{"compound": "MAX-phase GaTa2C", "system": "substitutional Sn on the Ga site (SnGa), sublattice concentration 1/8", "method": "mBEEF", "remark": "doubtful: it includes the strain energy of another functional's geometry", "substitution energy E_sub [eV]": 0.74}
{"compound": "Ba2ZnBi2", "space_group": "Cmc21", "system": "Te substituting for Bi (8-fold site), 1 in 12", "method": "DFT (PBEsol)", "remark": "doubtful", "substitution energy E_sub [eV]": -1.10}
{"compound": "Nb3B4", "space_group": "C2/m", "system": "substitutional F on the B site (FB) (9-fold site), sublattice concentration 1/20", "method": "PET-MAD-S 1.6 (machine-learned potential)", "substitution energy E_sub [eV]": 0.27}
{"compound": "ordered Mg0.5Cd0.25Hg0.25Se", "space_group": "I-42m", "system": "substitutional Te on the Se site (TeSe), sublattice concentration 1/16", "method": "DFT (PBEsol)", "substitution energy E_sub [eV]": 0.60}
{"compound": "zirconium germanate", "space_group": "C2/c", "system": "substitutional Ru on the Zr site (RuZr), sublattice concentration 1/4", "method": "DFT (PBEsol)", "remark": "doubtful: it relaxed to a cell whose proportions differ from the given one's by over 8%", "substitution energy E_sub [eV]": 10.21}
{"compound": "beryllium diphosphide", "space_group": "C2/c", "system": "substitutional Pb on the P site (PbP) (site 1 of 5), sublattice concentration 1/16", "method": "DFT (PBEsol)", "remark": "doubtful", "substitution energy E_sub [eV]": 2.47}
{"compound": "GaZnPdSr", "space_group": "R3m", "system": "substitutional Hf on the Sr site (HfSr), sublattice concentration 1/8", "method": "DFT (PBEsol)", "substitution energy E_sub [eV]": 1.55}
{"compound": "PdCoP", "space_group": "P4/nmm", "system": "substitutional Mn on the Co site (MnCo), sublattice concentration 1/8", "method": "AM05", "remark": "doubtful: it includes the strain energy of another functional's geometry", "substitution energy E_sub [eV]": 0.43}
{"compound": "In3Ir", "space_group": "P4_2/mnm", "system": "substitutional Tl on the In site (TlIn) (2-fold site), sublattice concentration 1/24", "method": "DFT (LDA)", "remark": "doubtful: it includes the strain energy of another functional's geometry", "substitution energy E_sub [eV]": 0.52}
{"compound": "WSi5C6", "space_group": "P2", "system": "substitutional P on the C site (PC) (next to 3 Si and 1 W), sublattice concentration 1/12", "method": "BEEF-vdW", "remark": "doubtful: it includes the strain energy of another functional's geometry", "substitution energy E_sub [eV]": 0.89}
{"compound": "H2CuSeO5", "space_group": "P-1", "system": "substitutional S on the O site (SO) (site 5 of 5), sublattice concentration 1/20", "method": "SCAN+rVV10", "remark": "doubtful: it includes the strain energy of another functional's geometry", "substitution energy E_sub [eV]": 2.27}
{"compound": "Al7Ag", "space_group": "Fm-3m", "system": "substitutional Pd on the Ag site (PdAg), sublattice concentration 1/4", "method": "WC", "remark": "doubtful: it includes the strain energy of another functional's geometry", "substitution energy E_sub [eV]": -1.58}
{"compound": "NiCoAs", "space_group": "F-43m", "system": "substitutional Cu on the Co site (CuCo), sublattice concentration 1/8", "method": "hybrid DFT (HSE06)", "remark": "doubtful", "substitution energy E_sub [eV]": -3.29}
{"compound": "Ir3Fe", "space_group": "P4/mmm", "system": "substitutional Pb on the Ir site (PbIr) (site 2 of 2), sublattice concentration 1/24", "method": "hybrid DFT (HSE06)", "remark": "doubtful: it includes the strain energy of another functional's geometry", "substitution energy E_sub [eV]": 1.14}
{"compound": "stannite CdCu2SiTe4", "system": "substitutional Ge on the Cd site (GeCd), sublattice concentration 1/4", "method": "SevenNet-0 (machine-learned potential)", "substitution energy E_sub [eV]": 0.91}
{"compound": "Bi2Al4O9", "space_group": "Pbam", "system": "Zn substituting for Al (6-fold site), 1 in 8", "method": "SevenNet-l3i5 (machine-learned potential)", "substitution energy E_sub [eV]": 5.64}
{"compound": "MnCrVTi", "space_group": "P4mm", "system": "substitutional W on the Mn site (W_Mn), sublattice concentration 1/8", "method": "DFT (r2SCAN)", "substitution energy E_sub [eV]": 0.73}
{"compound": "Mn4MoTi", "space_group": "F-43m", "system": "substitutional Nb on the Ti site (NbTi), sublattice concentration 1/4", "method": "PET-OMat-S (machine-learned potential)", "substitution energy E_sub [eV]": 0.37}
{"compound": "WTa15", "space_group": "Pm-3m", "system": "substitutional Zr on the Ta site (ZrTa) (site 1 of 4), sublattice concentration 1/30", "method": "hybrid DFT (HSE06)", "substitution energy E_sub [eV]": 0.59}
{"compound": "InZn2Y2", "space_group": "P4/mbm", "system": "substitutional La on the Y site (LaY), sublattice concentration 1/12", "method": "DFT (r2SCAN)", "substitution energy E_sub [eV]": 0.36}
{"compound": "ScZrN", "space_group": "P3m1", "system": "O substituting for N, 1 in 9", "method": "rVV10", "remark": "doubtful: it includes the strain energy of another functional's geometry", "substitution energy E_sub [eV]": -2.10}
{"compound": "stannite-type copper cadmium tin selenide", "system": "substitutional Ge on the Se site (GeSe), sublattice concentration 1/16", "method": "DFT (r2SCAN)", "substitution energy E_sub [eV]": 2.23}
{"compound": "α-copper(II) orthovanadate", "space_group": "P-1", "system": "substitutional Fe on the vanadium site (Fe_V), sublattice concentration 1/4", "method": "DFT (PBEsol)", "remark": "doubtful: the cell isn't fully relaxed", "substitution energy E_sub [eV]": 4.41}
{"compound": "MnInCu2Se4", "space_group": "I-42m", "system": "substitutional Ni on the Mn site (NiMn), sublattice concentration 1/4", "method": "DFT (r2SCAN)", "substitution energy E_sub [eV]": 1.49}